DFT results

[GW (G₀W₀@PBE)] AlTaO₄ (space group P-4m2): theoretical smallest direct gap = 4.484 eV
[LDA] Sn5SSeTe3 (space group I4mm) (remark: doubtful: the gap is so narrow that the bands may be crossed or inverted): theoretical smallest direct gap = 0.170 eV